DFT results

We ran r2SCAN on LuCdSn (space group I4/mmm) and found that its tin 5s occupation number per atom is 1.4, its normalized first moment of the occupied Sn 5s projected density of states about E_F is -7.64 eV, its tin 5p occupation number per atom is 3.3 and its normalized first moment of the occupied Sn 5p projected density of states about E_F is -2.49 eV.
We ran r2SCAN on Y2Pt2In3 (space group C2/m) and found that its yttrium 4d occupation number per atom is 2.0, its normalized first moment of the occupied Y 4d projected density of states about E_F is -2.43 eV, its platinum 5d occupation number per atom is 9.0, its normalized first moment of the occupied Pt 5d projected density of states about E_F is -3.55 eV, its indium 5s occupation number per atom is 1.1 and its normalized first moment of the occupied In 5s projected density of states about E_F is -6.20 eV.
We ran r2SCAN+rVV10 on Sn4Bi (space group R-3m) and found that its tin 5s occupation number per atom is 1.7, its normalized first moment of the occupied Sn 5s projected density of states about E_F is -6.51 eV, its tin 5p occupation number per atom is 2.2, its normalized first moment of the occupied Sn 5p projected density of states about E_F is -3.44 eV, its bismuth 6s occupation number per atom is 1.9 and its normalized first moment of the occupied Bi 6s projected density of states about E_F is -10.92 eV.
We ran r2SCAN on Ce3Am2O10 (space group C2/m) and found that its cerium 5d occupation number per atom is 1.3, its normalized first moment of the occupied Ce 5d projected density of states about the VBM is -3.51 eV, its cerium 4f occupation number per atom is 0.9, its normalized first moment of the occupied Ce 4f projected density of states about the VBM is -1.90 eV, its americium 6d occupation number per atom is 1.3 and its normalized first moment of the occupied Am 6d projected density of states about the VBM is -3.55 eV.